First-principles data

crystal & case & theory & remark & thermodynamic threshold (T = 0 K) [eV] \\
\hline
dissociative electron attachment to gas-phase SiClI2 yielding SiI2⁻ + Cl & - & PBE0-D3(BJ)//ωB97X-D3(BJ) & not checked against measurements & 1.22 \\
the gas-phase dissociative ionization e⁻ + ZnEt(SMe) → Zn(SMe)⁺ + C2H5 + 2 e⁻ & - & PBE0-D3(BJ)//ωB97X-D3(BJ) & not checked against measurements & 10.49 \\
the gas-phase dissociative ionization e⁻ + Ru(O)H → RuH + O⁺ + 2 e⁻ & - & r²SCAN-D4//ωB97X-D3(BJ) & not checked against measurements & 19.04 \\
dissociative electron attachment to gas-phase TiF2(NH2) yielding TiF(NH2)⁻ + F & - & B2GP-PLYP-D3(BJ)//ωB97X-D3(BJ) & not checked against measurements; spin-contaminated & 5.93 \\
dissociative electron ionisation of an isolated WOCl2 molecule giving neutral WCl2, O⁺ and 2 outgoing electrons & - & CCSD(T)//ωB97X-D3(BJ) & not checked against measurements; a large triples correction; a ground state's spin is unsure & 21.22 \\
gas-phase ion-pair formation e⁻ + ZnMe(iBu) → ZnMe⁻ + iBu⁺ (rearranged) + e⁻ & - & r²SCAN-D4//ωB97X-D3(BJ) & not checked against measurements & 8.51 \\
MoF4 + F⁻ channel of DEA to gaseous MoF5 & - & PBE0-D3(BJ)//ωB97X-D3(BJ) & not checked against measurements & 0.70 \\
gas-phase dissociative electron attachment e⁻ + SiPhF3 → SiPhF2 + F⁻ & - & r²SCAN-D4//ωB97X-D3(BJ) & not checked against measurements & 3.54 \\
the gas-phase ion-pair formation e⁻ + BCpCl2 → BCl2⁺ + Cp⁻ + e⁻ & - & CCSD(T)//ωB97X-D3(BJ) & not checked against measurements & 9.22 \\
RuO + F⁻ channel of DEA to gaseous RuOF & - & ωB97M-V//ωB97X-D3(BJ) & not checked against measurements; a ground state's spin is unsure & 1.46 \\
the gas-phase dissociative ionization e⁻ + Y(iPr-fmd) → Y + iPr-fmd⁺ (rearranged) + 2 e⁻ & iPr-fmd: N,N'-diisopropylformamidinato & r²SCAN-D4//ωB97X-D3(BJ) & not checked against measurements; an atom's spin-orbit lowering may be too small & 10.12 \\
dissociative electron ionisation of an isolated AsO2H molecule giving neutral As(O)H, O⁺ and 2 outgoing electrons & - & B2GP-PLYP-D3(BJ)//ωB97X-D3(BJ) & not checked against measurements & 17.23 \\
gas-phase dissociative electron attachment e⁻ + Ru(CO)3(tBu-dad) → Ru(CO)3 + tBu-dad⁻ & tBu-dad: 1,4-di-tert-butyl-1,4-diazabutadiene & PBE0-D3(BJ)//ωB97X-D3(BJ) & not checked against measurements & 2.45 \\
gas-phase dissociative electron attachment e⁻ + Zr(OEt)3 → Zr(OEt)2 + OEt⁻ & - & ωB97M-V//ωB97X-D3(BJ) & not checked against measurements; a ground state's spin is unsure; spin-contaminated & 3.53 \\
electron-induced heterolytic cleavage SiFCl2Br → SiFCl2⁺ + Br⁻ in the gas phase & - & ωB97M-V//ωB97X-D3(BJ) & not checked against measurements & 8.85 \\
the gas-phase dissociative electron attachment e⁻ + SeO2 → SeO + O⁻ & - & CCSD(T)//ωB97X-D3(BJ) & not checked against measurements & 2.83 \\
capture of a free electron by vapor-phase CuCl(PH3) with dissociation to CuCl⁻ + PH3 & - & r²SCAN-D4//ωB97X-D3(BJ) & not checked against measurements & 0.48 \\
gas-phase ion-pair formation e⁻ + IrCp(CO)(NMe3) → IrCp(CO)⁻ + NMe3⁺ + e⁻ & - & ωB97M-V//ωB97X-D3(BJ) & not checked against measurements & 7.93 \\
the gas-phase dissociative electron attachment e⁻ + GaHBr2 → GaBr2⁻ + H & - & r²SCAN-D4//ωB97X-D3(BJ) & not checked against measurements & 0.07 \\
electron-induced heterolytic cleavage BH(NH2) → B(NH2)⁺ + H⁻ in the gas phase & - & r²SCAN-D4//ωB97X-D3(BJ) & not checked against measurements & 11.23 \\
gas-phase dissociative electron attachment e⁻ + ZrCl3(OMe) → ZrCl3⁻ + OCH3 & - & r²SCAN-D4//ωB97X-D3(BJ) & not checked against measurements; a ground state's spin is unsure & 3.54 \\
dissociative electron ionisation of an isolated GaCl(NH2)2 molecule giving neutral Ga(NH2)2, Cl⁺ and 2 outgoing electrons & - & B2GP-PLYP-D3(BJ)//ωB97X-D3(BJ) & not checked against measurements & 17.44 \\
gas-phase dissociative ionization e⁻ + ZrCl2(OtBu) → ZrCl(OtBu) + Cl⁺ + 2 e⁻ & - & r²SCAN-D4//ωB97X-D3(BJ) & not checked against measurements; a ground state's spin is unsure & 18.43 \\
the gas-phase dissociative electron attachment e⁻ + CF3CH2CH3 → CF3CH2CH2 + H⁻ & parent molecule: 1,1,1-trifluoropropane & B2GP-PLYP-D3(BJ)//ωB97X-D3(BJ) & not checked against measurements & 3.76 \\